First-principles data

According to BLYP, Ti$_2$Rh$_6$B (111) [Fm-3m] (18.0 Å thick film) (remark: doubtful: it includes the strain energy of another functional's geometry) has a surface energy σ of 1.81 J/m2.